At the DFT (r2SCAN) level, the TmPtGa5(101) surface (P4/mmm, No. 123) shows a work function of 3.76 eV.
According to r2SCAN+rVV10, the (113) surface of Sc3AlSi2 (Cmcm) has a work function of 4.16 eV.
At the r2SCAN+rVV10 level, the (100) surface of Cu2GeTe2Se (Imm2) shows a work function of 5.20 eV.
At the DFT (r2SCAN) level, the NbGe(001) surface (Pnma, No. 62) shows a work function of 4.12 eV.
According to DFT (r2SCAN), the Tm3Pd4Ge4(110) surface (Immm, No. 71) has a work function of 3.60 eV.
At the DFT (r2SCAN) level, the (015) surface of PrGeSi (Imma) shows a work function of 3.66 eV.
At the DFT (r2SCAN) level, the (112) surface of YNiZn (Pnma) (no spin) shows a work function of 3.61 eV.
At the DFT (r2SCAN) level, the ordered Mg0.5Zn0.5(100) surface (Pmma, No. 51) shows a work function of 3.98 eV.
According to DFT (r2SCAN), the Ti8NiZn3(106) surface (P4/mmm, No. 123) (non-spin-polarized) has a work function of 4.37 eV.
At the DFT (r2SCAN) level, the Y3Ga4(001) surface (Immm, No. 71) shows a work function of 2.66 eV.
According to DFT (r2SCAN), the Ti5NbC3(132) surface (C2/m, No. 12) has a work function of 3.93 eV.
According to DFT (r2SCAN), the V6IrAl(211) surface (Pm-3, No. 200) has a work function of 4.28 eV.
According to DFT (r2SCAN), the (170) surface of MgCuAl2 (Cmcm) has a work function of 3.82 eV.
According to DFT (r2SCAN), the Hf6N(2-1-12) surface (P-31c, No. 163) has a work function of 3.96 eV.
At the DFT (r2SCAN) level, the BaAu4Zn6(11-22) surface (P-6m2, No. 187) shows a work function of 3.54 eV.
According to DFT (r2SCAN), the Ta2Ru(001) surface (I4/mmm, No. 139) has a work function of 3.60 eV.
According to DFT (r2SCAN), the (1-33) surface of Ti2Ta4Nb5 (P-1) has a work function of 3.60 eV.
At the DFT (r2SCAN) level, the FeCoPt2(110) surface (P4/mmm, No. 123) shows a work function of 4.67 eV.
According to DFT (r2SCAN), the (221) surface of Nb6PtCu (Pm-3) has a work function of 3.92 eV.
At the DFT-LDA level, the (211) surface of W5Si3 (I4/mcm) shows a work function of 4.81 eV.
At the r2SCAN+rVV10 level, the (331) surface of PaHfTc2 (Fm-3m) shows a work function of 3.74 eV.
According to DFT (r2SCAN), the Nb5Ru(151) surface (Cmmm, No. 65) has a work function of 4.14 eV.
At the DFT (r2SCAN) level, the (110) surface of Nb3Cu2 (I4/mmm) shows a work function of 4.56 eV.
At the DFT (r2SCAN) level, the ScReAl(031) surface (Imma, No. 74) shows a work function of 3.85 eV.
At the DFT (r2SCAN) level, the PdSn(001) surface (Pnma, No. 62) shows a work function of 4.27 eV.
At the DFT (r2SCAN) level, the β′-NbRu(112) surface shows a work function of 3.90 eV.
At the RPBE level, the Ru5PtGa6(123) surface (Immm, No. 71) shows a work function of 4.56 eV.
According to DFT (r2SCAN), the RhPtBe2(110) surface (Fm-3m, No. 225) has a work function of 4.97 eV.
According to DFT (r2SCAN), the (221) surface of PaIr3 (Pm-3m) has a work function of 4.00 eV.
According to DFT (r2SCAN), the Mg2Rh3Ga(131) surface (Cmmm, No. 65) has a work function of 4.40 eV.
According to DFT (r2SCAN), the ZrGa2(511) surface (Cmmm, No. 65) has a work function of 3.99 eV.
According to DFT (r2SCAN), the CaLaGe3(150) surface (Cmcm, No. 63) has a work function of 3.05 eV.